crystal & symmetry & system & method & remark & result \\
\hline
C$_2$BiO$_3$ & C2/m, No. 12 & - & GW (G₀W₀@r2SCAN) & - & calculated largest gap near E$_F$ 3.875 eV; calculated HOMO-LUMO gap 3.875 eV \\
Ca4BiTe2Br & I4/mmm & (100) surface, 6.3 Å film & DFT-PBEsol & - & calculated E$_g$ 1.40 eV \\
barium zinc germanide (BaZnGe$_3$) & I4mm, No. 107 & (100) surface, 7.1 Å thick film & EV93 & doubtful & electronic DOS in a window of about ±0.2 eV centered on the Fermi energy 0.304 states/eV per atom \\
strontium silver copper antimonide (SrAgCu$_2$Sb$_2$) & P-3m1, No. 164 & In on the Sb site (In$_\text{Sb}$), 1/8 substitution & vdW-DF3-opt1 & doubtful: it includes the strain energy of another functional's geometry & substitution energy E$_{sub}$ 0.46 eV \\
SrBeSbH & P3m1 & (11-20) surface, 8.4 Å film & r2SCAN+D3(BJ)-ATM & - & surface formation energy 0.90 J/m2 \\
TaMoFe$_4$ intermetallic & - & (10-10)-oriented film, approximately 8 Å thick & DFT-PBEsol & - & calculated E$_g$ 0.00 eV \\
potassium mercury aluminum sulfide (KHg$_2$AlS$_4$) & I222, No. 23 & (001) surface, 12.7 Å thick film & HSEsol+SOC & - & ionization potential 6.71 eV \\
TaWMo$_2$ intermetallic & Immm, No. 71 & - & DFT-HSE06 & - & electronic DOS in a window of about ±0.2 eV centered on the Fermi energy 0.334 states/eV per atom; Fermi velocity averaged over the Fermi surface 8.724 10⁵ m/s \\
BaAgSbSe$_3$(010) surface & P2$_1$/m, No. 11 & 12.7 Å thick film & optPBE-vdW & doubtful: it includes the strain energy of another functional's geometry & surface formation energy 0.53 J/m2 \\
V$_4$Ru$_3$Co intermetallic & P4/mmm, No. 123 & (110) surface, 6.3 Å thick film & DFT-PBEsol & - & net magnetic moment μ 0.10 μB per atom \\
Ca$_2$LaYGa$_4$Ge$_4$ & C2/m, No. 12 & - & DFT-r2SCAN & - & mean bond length at the Ge site for 3-fold coordination 2.506 Å \\
WSi$_2$O$_6$ & C2/c, No. 15 & - & DFT (LDA) & doubtful: the gap is so narrow that the bands may be crossed or inverted & calculated E$_g$ 0.11 eV \\
RhCo$_2$NiAl$_4$ intermetallic & R-3m, No. 166 & (10-10) surface, 3.5 Å thick film & PBEsol+DMFT & - & largest long-lived d-shell local moment in the paramagnetic state 0.453 μB; largest unscreened (instantaneous) d-shell local moment 1.411 μB; effective mass enhancement 1.626 \\
PbCdBr2I2 & C2/m & - & DFT (LDA) & - & harmonic average of the effective mass of holes over crystal directions 0.783 m_0 \\
B27-titanium monoboride(110) surface & - & 4.1 Å thick film & DFT-PBEsol & - & surface formation energy 3.42 J/m2 \\
FeCo7Ni2 & P3m1 & Zn substituting for Co (site 3 of 7), 3.57% Zn & DFT-PBEsol & - & a-axis length 2.461 Å; cell length c 20.02 Å; avg. dopant–NN distance (12 neighbors) 2.475 Å; volume change per atom 0.690 % \\
YNi$_2$Ga intermetallic & R-3m, No. 166 & - & rev-vdW-DF2 & - & electronic DOS in a window of about ±0.2 eV centered on the Fermi energy 0.612 states/eV per atom; Fermi velocity averaged over the Fermi surface 4.834 10⁵ m/s \\
Mn3Al9Ga & Cc & far pair & BEEF-vdW & - & electronic DOS in a window of about ±0.4 eV centered on the Fermi energy 0.512 states/eV per atom; spin polarization near the Fermi level 1.40 %; total spin magnetic moment of the cell 7.737 μB; largest atomic spin magnetic moment 1.528 μB \\
tungsten nickel silicide (WNiSi) & Pnma, No. 62 & (001) surface, 13.9 Å thick film & DFT-PBEsol & - & electronic DOS in a window of about ±0.2 eV centered on the Fermi energy 0.596 states/eV per atom \\
Ca$_5$PdGa$_2$ intermetallic & Fmmm, No. 69 & In on the Ga site (In$_\text{Ga}$), 1/8 substitution & DFT-PBEsol & - & mean shortest interatomic distance from the doping site 2.669 Å; volume change per atom 1.198 % \\
YScN2 & I41/amd & (110) surface, 6.6 Å film & DFT (LDA) & - & ionization potential 3.45 eV \\
lanthanum gallium germanide (La$_3$Ga$_3$Ge) & Imm2, No. 44 & (010) surface, 6.6 Å thick film & DFT-HSE06 & - & electronic DOS in a window of about ±0.2 eV centered on the Fermi energy 0.708 states/eV per atom \\
TiRuRhZn intermetallic & - & (110)-oriented film, approximately 9 Å thick & DFT-r2SCAN & - & calculated E$_g$ 0.00 eV \\
vanadium sulfide (V$_3$S$_5$) & P-1, No. 2 & W on the vanadium site (W$_\text{V}$) (site 2 of 4), 1/12 substitution & PET-OMat-S (machine-learned potential) & - & substitution energy E$_{sub}$ 0.97 eV \\
calcium hafnium nitride (CaHfN$_2$) & R-3m, No. 166 & - & DD-r2SCANH & - & calculated E$_g$ 1.52 eV \\
La$_3$NTeSe & P2$_1$/m, No. 11 & - & DFT-HSE06 & - & calculated E$_g$ 0.00 eV \\
calcium magnesium sulfide (CaMgS$_2$) & - & (001)-oriented film, thickness t ≈ 8 Å (ordered-cell indices), Cd substitution at the outermost Mg sites & DFT-HSE06 & - & calculated E$_g$ 3.37 eV \\
barium rhodium germanide (BaRh$_3$Ge$_2$) & Imma, No. 74 & - & DFT-r2SCAN & - & electronic DOS in a window of about ±0.4 eV centered on the Fermi energy 0.389 states/eV per atom \\
trigonal barium silicide & P-3m1, No. 164 & Ta on the Ba site (Ta$_\text{Ba}$), 1/9 substitution & DFT-r2SCAN & - & electronic DOS in a window of about ±0.4 eV centered on the Fermi energy 0.399 states/eV per atom \\
MgYSc4 & P4/mmm & La substituting for Y, 1 in 4 & DFT-HSE06 & - & electronic DOS in a window of about ±0.4 eV centered on the Fermi energy 1.143 states/eV per atom \\
silver zinc aluminum selenide (AgZn$_2$AlSe$_4$) & I-42m, No. 121 & (100) surface, 5.8 Å thick film & vdW-DF-cx & - & ionization potential 5.44 eV \\
vanadium tin selenide (VSn$_2$Se$_6$) & P-31m, No. 162 & 2D sheet, 2 ML & PBEsol+DMFT & - & largest long-lived d-shell local moment in the paramagnetic state 0.416 μB; largest unscreened (instantaneous) d-shell local moment 1.873 μB; effective mass enhancement 1.276 \\